Relaxed structures from a DFT study of the In vacancy at the P core of the perfect 60° dislocation in InP (F-43m)

They can include metastable forms and reference structures, such as a clean host or a free molecule. Learned potentials proposed many of the starting structures, and made any amorphous part.

The defect in the dipole's cell (In287P288, charge +3), relaxed in r2SCAN:
575
Lattice="19.6787 -20.5315 -0.9592 23.5939 20.5315 0.4259 0 0 16.707" pbc="T T T"
P 25.77 -0.479 -0.319
In 19.086 -2.984 -0.062
P 16.73 -3.882 0.009
P 23.946 -3.855 -0.04
In 26.362 -2.998 -0.038
P 21.722 -7.261 0.132
In 24.131 -6.417 0.104
P 31.581 -3.587 0.099
P 21.525 -17.541 0.187
In 16.813 -16.695 0.248
In 23.977 -16.675 0.174
P 24.142 -14.109 0.215
In 26.585 -13.282 0.241
In 19.346 -13.242 0.245
P 26.649 -10.696 0.204
In 21.785 -9.823 0.199
In 29.084 -9.829 0.24
P 29.097 -7.216 0.154
In 16.918 -6.441 0.199
In 31.523 -6.243 0.203
P 16.959 -14.141 0.315
P 19.385 -10.682 0.252
In 14.627 -9.88 0.333
P 14.56 -7.34 0.292
In 34.21 -2.903 0.402
P 12.24 -10.698 0.511
In 9.836 -6.547 0.636
In 11.975 -2.938 0.625
P 42.181 -0.477 0.56
In 37.481 0.428 0.596
P 7.431 -7.304 0.738
P 35.01 -0.425 0.68
P 9.736 -4.036 0.776
In 5.351 -2.946 0.842
P 38.008 2.95 0.752
In 8.634 0.271 0.889
In 33.455 4.06 0.929
In 35.857 7.309 0.869
P 6.101 -0.472 1.017
P 33.445 6.57 0.986
In 1.367 0.452 1.074
P 31.099 3.173 1.065
In 31.029 10.701 1.084
P 9.222 2.811 1.162
In 28.673 7.353 1.165
P 28.634 9.882 1.19
In 11.788 3.495 1.338
P 11.8 6.154 1.274
P 26.325 6.418 1.302
In 14.196 7.177 1.348
P 14.213 9.789 1.275
P 21.493 9.809 1.341
In 16.649 10.654 1.335
In 23.892 10.686 1.296
P 16.729 13.237 1.329
P 23.955 13.242 1.325
In 26.346 14.143 1.264
P 26.544 16.695 1.344
P 14.936 -0.419 1.423
In 26.463 3.873 1.362
P 19.131 6.392 1.404
In 21.539 7.253 1.377
In 19.176 14.082 1.36
P 19.412 16.645 1.422
In 21.871 17.538 1.419
P 16.909 2.963 1.527
P 24.12 2.951 1.487
In 19.317 3.843 1.515
In 17.348 0.437 1.649
P 29.329 -0.432 1.726
In 24.537 0.42 1.737
P 22.162 -0.468 1.764
In 22.678 -2.996 2.02
In 31.433 0.848 2.024
P 20.285 -3.851 2.056
P 27.689 -3.819 2.086
In 15.53 -3.044 2.058
In 30.131 -2.907 2.127
P 25.382 -7.256 2.204
In 20.499 -6.407 2.21
In 27.807 -6.398 2.224
P 17.945 -17.581 2.324
In 20.355 -16.66 2.275
P 20.525 -14.101 2.328
In 22.939 -13.237 2.297
P 30.29 -10.777 2.333
P 22.996 -10.672 2.288
In 18.192 -9.827 2.343
In 25.418 -9.83 2.279
P 18.112 -7.27 2.293
P 32.734 -7.188 2.314
In 15.81 -13.246 2.406
P 15.81 -10.702 2.426
In 13.427 -6.668 2.444
P 13.334 -4.163 2.388
In 35.206 -6.403 2.453
P 35.395 -3.824 2.497
In 37.912 -3.001 2.55
In 11.037 -9.909 2.619
In 41.03 0.42 2.643
P 11.02 -7.389 2.689
P 38.579 -0.495 2.675
In 6.263 -6.468 2.84
In 34.064 0.675 2.809
In 8.653 -3.173 2.9
P 11.612 -1.201 2.856
In 36.955 3.919 2.85
P 37.015 6.449 2.938
P 6.29 -3.929 2.951
P 34.565 3.159 2.993
P 9.503 -0.741 3.118
In 5.03 0.439 3.141
In 32.261 7.365 3.09
P 2.536 -0.439 3.153
P 5.498 2.976 3.221
In 8.005 3.74 3.243
In 29.925 4.037 3.167
P 29.873 6.547 3.24
P 32.216 9.882 3.156
P 8.118 6.328 3.286
In 10.58 7.129 3.345
In 13.009 10.721 3.345
In 27.444 10.708 3.291
P 27.467 13.247 3.346
In 25.122 7.268 3.394
P 17.867 9.798 3.43
P 25.068 9.817 3.379
In 20.29 10.66 3.432
P 20.371 13.224 3.444
In 22.788 14.107 3.424
In 13.565 0.324 3.537
P 13.131 2.843 3.506
P 27.654 2.998 3.456
P 15.459 6.352 3.46
P 22.741 6.383 3.469
In 17.888 7.228 3.484
P 23.033 16.664 3.495
In 25.458 17.585 3.458
P 20.53 2.958 3.621
In 15.582 3.78 3.573
In 22.916 3.832 3.566
P 18.506 -0.462 3.816
In 20.908 0.419 3.816
In 28.086 0.487 3.776
P 25.765 -0.485 3.856
P 23.938 -3.857 4.134
In 19.072 -2.978 4.129
In 26.355 -3.003 4.138
P 16.712 -3.85 4.211
In 23.968 -16.653 4.337
P 21.716 -7.259 4.306
P 29.099 -7.218 4.327
In 24.126 -6.419 4.28
P 31.581 -3.587 4.276
P 21.52 -17.534 4.356
In 16.813 -16.692 4.419
P 24.14 -14.092 4.384
In 26.585 -13.271 4.395
In 19.345 -13.243 4.423
P 19.381 -10.683 4.427
P 26.649 -10.688 4.372
In 21.782 -9.822 4.373
In 29.087 -9.831 4.404
In 16.916 -6.413 4.378
In 31.525 -6.242 4.378
In 12.068 -3.259 4.391
P 16.956 -14.137 4.484
In 14.644 -9.918 4.552
P 14.592 -7.388 4.556
In 34.212 -2.902 4.579
P 12.246 -10.72 4.681
P 42.159 -0.472 4.722
In 9.821 -6.602 4.796
In 37.485 0.43 4.77
P 7.415 -7.332 4.907
P 9.774 -4.088 4.94
P 35.014 -0.424 4.856
P 38.008 2.954 4.925
In 35.858 7.29 5.044
In 5.368 -2.943 5.085
In 33.453 4.051 5.105
In 1.333 0.463 5.212
P 31.099 3.161 5.239
P 33.443 6.559 5.16
P 6.201 -0.467 5.256
In 8.749 0.366 5.334
In 28.667 7.341 5.343
In 31.018 10.675 5.262
P 9.249 2.885 5.387
P 28.623 9.868 5.367
In 26.46 3.866 5.54
P 11.789 6.25 5.484
P 26.318 6.41 5.478
In 14.207 7.211 5.53
P 14.217 9.815 5.453
P 21.49 9.801 5.519
In 16.655 10.668 5.511
In 23.889 10.682 5.474
P 16.731 13.247 5.504
P 23.954 13.24 5.506
In 19.177 14.087 5.533
In 26.345 14.142 5.451
P 26.556 16.697 5.547
In 11.797 3.638 5.561
P 19.121 6.377 5.581
In 21.53 7.242 5.554
P 19.406 16.649 5.592
In 21.862 17.541 5.579
P 16.858 2.948 5.688
P 24.117 2.946 5.664
In 19.28 3.82 5.687
P 14.809 -0.528 5.803
P 22.154 -0.473 5.931
P 29.323 -0.438 5.902
In 17.223 0.403 5.864
In 24.529 0.415 5.908
P 20.286 -3.852 6.237
In 22.676 -2.998 6.199
In 31.432 0.836 6.201
P 27.683 -3.826 6.262
In 15.505 -3.007 6.285
In 30.126 -2.912 6.304
P 25.377 -7.258 6.382
In 20.499 -6.408 6.391
In 27.806 -6.405 6.401
P 17.941 -17.571 6.503
In 20.354 -16.658 6.451
P 20.523 -14.098 6.509
In 22.939 -13.234 6.476
P 22.992 -10.669 6.466
P 30.286 -10.735 6.518
In 18.195 -9.823 6.521
In 25.418 -9.833 6.456
P 18.113 -7.265 6.469
P 32.738 -7.175 6.492
P 13.226 -4.016 6.521
In 15.817 -13.275 6.593
P 15.83 -10.738 6.628
In 13.363 -6.557 6.617
In 35.21 -6.396 6.631
P 35.399 -3.818 6.674
In 37.917 -2.996 6.726
In 11.047 -9.937 6.787
In 41.034 0.428 6.82
P 11.006 -7.419 6.855
P 38.581 -0.489 6.852
In 6.285 -6.461 7.016
In 34.064 0.671 6.986
In 36.955 3.911 7.029
P 6.404 -3.915 7.145
In 8.81 -3.202 7.12
P 37.015 6.44 7.119
P 34.564 3.154 7.172
P 2.458 -0.434 7.294
In 4.907 0.479 7.257
In 29.926 4.026 7.341
In 32.26 7.353 7.265
P 32.218 9.868 7.33
P 5.475 2.998 7.384
In 7.967 3.814 7.44
P 29.871 6.536 7.416
P 8.106 6.383 7.459
In 10.563 7.191 7.546
In 13.013 10.738 7.526
In 27.446 10.712 7.468
P 27.483 13.255 7.525
P 9.674 -0.783 7.64
P 27.653 2.992 7.631
P 15.458 6.366 7.64
P 22.741 6.383 7.645
In 25.122 7.268 7.57
P 17.866 9.801 7.606
P 25.07 9.819 7.556
In 20.289 10.658 7.607
P 20.362 13.222 7.62
In 22.776 14.102 7.599
In 25.404 17.585 7.622
P 13.135 2.838 7.696
In 15.576 3.798 7.746
In 22.909 3.831 7.738
In 17.89 7.232 7.66
P 22.996 16.661 7.664
P 20.522 2.957 7.79
P 18.516 -0.46 7.986
P 25.757 -0.489 8.029
In 13.717 0.342 7.973
In 20.912 0.418 7.984
In 28.08 0.481 7.952
P 23.93 -3.858 8.316
In 19.064 -2.977 8.303
In 26.35 -3.006 8.315
P 16.709 -3.869 8.392
P 21.519 -17.536 8.532
In 23.965 -16.657 8.522
P 21.708 -7.256 8.492
P 29.1 -7.214 8.51
In 24.122 -6.42 8.459
P 31.583 -3.586 8.453
In 16.813 -16.688 8.607
P 24.141 -14.095 8.563
In 26.582 -13.264 8.59
In 19.342 -13.234 8.604
P 19.372 -10.67 8.617
P 26.649 -10.683 8.555
In 21.778 -9.82 8.555
In 29.086 -9.826 8.599
In 16.911 -6.426 8.559
In 31.526 -6.241 8.559
P 16.954 -14.13 8.685
In 14.634 -9.902 8.713
P 14.569 -7.368 8.694
In 12.136 -3.455 8.716
In 34.213 -2.901 8.757
P 11.585 -0.942 8.786
P 12.243 -10.721 8.866
P 42.16 -0.474 8.899
In 37.486 0.431 8.95
In 9.807 -6.711 8.979
P 35.014 -0.423 9.035
P 7.391 -7.373 9.088
P 38.008 2.955 9.108
P 9.803 -4.216 9.157
In 5.308 -2.954 9.214
In 35.859 7.289 9.224
In 33.455 4.051 9.283
P 33.444 6.559 9.339
P 5.926 -0.437 9.383
In 1.335 0.463 9.401
In 8.335 0.458 9.45
P 31.099 3.164 9.418
In 31.006 10.64 9.435
P 9.172 2.901 9.541
In 28.661 7.326 9.517
P 28.61 9.85 9.543
P 14.213 9.816 9.632
In 26.333 14.138 9.621
In 11.745 3.637 9.713
In 26.457 3.859 9.713
P 11.772 6.254 9.659
P 26.312 6.402 9.654
In 14.196 7.212 9.709
In 21.536 7.246 9.732
P 21.489 9.804 9.695
In 16.653 10.667 9.689
In 23.888 10.681 9.651
P 16.729 13.247 9.682
P 23.944 13.238 9.68
In 19.176 14.086 9.712
P 26.51 16.692 9.7
P 24.114 2.941 9.835
P 19.126 6.388 9.757
P 19.403 16.649 9.772
In 21.857 17.54 9.764
P 16.872 2.959 9.858
In 19.291 3.834 9.86
P 14.973 -0.521 10.139
P 22.145 -0.473 10.111
P 29.329 -0.436 10.075
In 17.34 0.431 10.075
In 24.524 0.41 10.084
P 20.261 -3.846 10.426
P 27.687 -3.821 10.436
In 22.66 -2.999 10.38
In 31.437 0.839 10.376
In 15.576 -3.023 10.499
In 30.13 -2.91 10.48
In 20.357 -16.663 10.631
P 22.997 -10.674 10.64
In 25.418 -9.829 10.636
P 25.381 -7.257 10.556
In 20.483 -6.403 10.574
In 27.807 -6.399 10.579
P 17.947 -17.583 10.679
P 20.527 -14.103 10.68
In 22.941 -13.238 10.654
P 30.287 -10.761 10.708
In 18.179 -9.804 10.71
P 18.086 -7.241 10.675
P 32.735 -7.184 10.672
In 15.805 -13.228 10.781
P 15.798 -10.678 10.828
In 13.409 -6.662 10.836
In 35.206 -6.402 10.81
P 13.359 -4.145 10.779
P 35.396 -3.823 10.852
In 37.912 -3 10.906
In 11.044 -9.949 10.981
P 38.58 -0.495 11.029
In 41.033 0.419 10.998
P 11.021 -7.435 11.052
P 11.414 -0.896 11.129
In 6.255 -6.487 11.187
In 8.656 -3.215 11.197
In 34.068 0.675 11.167
In 36.957 3.92 11.211
P 6.286 -3.948 11.289
P 37.015 6.452 11.304
P 34.566 3.16 11.352
In 32.26 7.352 11.446
P 9.288 -0.723 11.481
P 2.436 -0.433 11.501
In 4.877 0.481 11.516
In 29.925 4.029 11.52
P 32.215 9.866 11.511
P 5.466 2.997 11.576
In 7.964 3.798 11.637
P 29.871 6.539 11.593
In 27.44 10.701 11.645
P 8.102 6.371 11.652
In 10.567 7.151 11.75
In 25.123 7.265 11.748
P 25.064 9.813 11.734
In 13.01 10.726 11.711
P 27.457 13.239 11.699
P 27.653 2.995 11.808
P 15.462 6.376 11.815
P 22.742 6.383 11.823
In 17.895 7.239 11.836
P 17.867 9.806 11.784
In 20.291 10.661 11.785
P 20.364 13.224 11.798
In 22.78 14.104 11.779
P 23.003 16.661 11.846
In 25.417 17.581 11.812
P 13.13 2.916 11.861
In 15.601 3.814 11.919
In 22.92 3.833 11.913
P 20.534 2.96 11.961
In 13.566 0.423 12.073
In 28.088 0.485 12.125
P 18.538 -0.452 12.21
P 25.767 -0.486 12.2
In 20.935 0.424 12.184
P 23.941 -3.86 12.482
In 19.06 -2.972 12.513
In 26.357 -3.003 12.488
In 24.128 -6.422 12.633
P 31.583 -3.585 12.631
P 21.516 -17.537 12.716
In 23.964 -16.657 12.714
P 24.137 -14.095 12.745
P 26.647 -10.682 12.734
In 21.785 -9.827 12.727
P 21.718 -7.264 12.656
P 29.099 -7.212 12.686
In 31.525 -6.241 12.736
P 16.679 -3.804 12.671
In 12.011 -3.198 12.68
In 16.816 -16.697 12.775
P 16.961 -14.142 12.841
In 26.578 -13.263 12.773
In 19.349 -13.246 12.776
P 19.384 -10.684 12.777
In 29.084 -9.824 12.774
In 16.885 -6.376 12.769
In 14.622 -9.836 12.944
In 34.214 -2.902 12.935
P 14.537 -7.287 12.996
P 12.247 -10.704 13.061
In 9.824 -6.586 13.133
P 42.146 -0.477 13.087
In 37.492 0.428 13.129
P 35.018 -0.425 13.213
P 7.42 -7.323 13.255
P 9.757 -4.068 13.262
P 38.009 2.952 13.283
In 5.335 -2.942 13.416
In 35.863 7.303 13.411
In 33.456 4.06 13.464
P 33.448 6.569 13.521
P 6.06 -0.456 13.553
In 1.313 0.463 13.6
P 31.1 3.173 13.598
In 31.025 10.683 13.613
P 9.196 2.851 13.72
In 28.672 7.347 13.696
P 28.63 9.874 13.721
In 8.581 0.323 13.765
P 26.324 6.416 13.832
P 14.211 9.793 13.814
In 23.89 10.684 13.83
In 26.341 14.14 13.805
In 11.753 3.537 13.933
In 26.466 3.872 13.892
P 11.791 6.185 13.87
P 19.129 6.39 13.934
In 14.199 7.182 13.9
In 21.539 7.251 13.91
P 21.491 9.807 13.873
In 16.648 10.657 13.869
P 16.726 13.238 13.86
P 23.951 13.241 13.86
In 19.172 14.081 13.89
P 19.4 16.644 13.95
P 26.533 16.693 13.887
In 21.854 17.536 13.944
P 16.899 2.977 14.022
P 24.123 2.951 14.014
In 19.319 3.84 14.033
P 22.19 -0.471 14.284
P 29.326 -0.432 14.255
In 24.557 0.422 14.26
In 17.297 0.458 14.255
P 14.809 -0.352 14.429
In 31.434 0.845 14.549
P 20.308 -3.859 14.588
P 27.687 -3.82 14.614
In 22.695 -2.998 14.551
P 25.381 -7.258 14.735
In 20.508 -6.415 14.742
In 15.411 -2.939 14.728
In 30.129 -2.907 14.656
In 20.356 -16.666 14.813
In 22.941 -13.24 14.837
P 22.996 -10.675 14.82
In 25.418 -9.832 14.816
P 18.122 -7.269 14.818
P 32.736 -7.185 14.847
In 27.806 -6.398 14.756
P 17.944 -17.58 14.858
P 20.526 -14.105 14.86
In 15.817 -13.268 14.94
P 30.286 -10.758 14.876
In 18.202 -9.825 14.871
P 15.834 -10.73 14.973
In 35.207 -6.402 14.987
In 13.297 -6.307 15.041
P 35.399 -3.823 15.031
P 13.045 -3.703 15.018
In 37.918 -3.001 15.087
In 11.055 -9.866 15.153
P 11.001 -7.337 15.225
P 38.584 -0.495 15.213
In 41.038 0.42 15.191
In 34.063 0.673 15.339
In 6.3 -6.434 15.366
In 8.777 -3.013 15.391
In 36.955 3.914 15.386
P 6.417 -3.897 15.459
P 34.565 3.157 15.528
P 37.018 6.444 15.479
P 9.868 -0.746 15.63
In 32.27 7.385 15.622
P 2.469 -0.439 15.668
In 4.933 0.449 15.66
P 5.484 2.979 15.747
In 29.93 4.046 15.698
P 32.233 9.905 15.688
In 7.987 3.785 15.805
P 8.106 6.361 15.821
P 29.882 6.558 15.771
In 27.456 10.724 15.821
In 10.567 7.158 15.913
In 25.13 7.277 15.924
P 25.08 9.827 15.91
In 13.01 10.724 15.883
P 27.499 13.265 15.875
P 27.659 3.005 15.987
P 15.446 6.295 15.994
P 22.75 6.392 15.999
In 17.873 7.204 16.014
P 17.857 9.78 15.96
In 20.28 10.649 15.962
P 20.359 13.215 15.975
In 22.775 14.099 15.955
P 23.002 16.658 16.023
In 25.415 17.582 15.983
P 13.273 2.499 16.078
P 20.539 2.965 16.144
In 15.614 3.708 16.114
In 22.924 3.841 16.092
P 18.585 -0.462 16.325
P 13.63 0.179 16.28
In 20.967 0.429 16.336
In 28.091 0.493 16.308
